Calculated properties

an O vacancy with added H near the interface of amorphous SiO2 on amorphous InGaZnO4 (model 2), 1.3 Å into the amorphous InGaZnO4 from interface 2
functional: HISS
remark: one site in one model; the passivant doesn't stay bonded at the defect; its depth differs with its charge; not checked against measurements
binding energy (positive if bound) relative to a free H atom (Fermi level at the CBM of amorphous InGaZnO4): 2.68 eV

Al substituting for Zn, with H added, near the a-Al₂O₃/a-InGaZn₄O₇ interface, 2.3 Å into the a-InGaZn₄O₇ from interface 1
functional: r²SCAN
remark: one site in one model; not checked against measurements
binding energy (positive if bound) relative to a free H atom (Fermi level at the VBM of amorphous InGaZn4O7): 4.17 eV
binding energy (positive if bound) relative to a free H atom (Fermi level at mid-gap of amorphous InGaZn4O7): 3.51 eV
binding energy (positive if bound) relative to a free H atom (Fermi level at the CBM of amorphous InGaZn4O7): 2.85 eV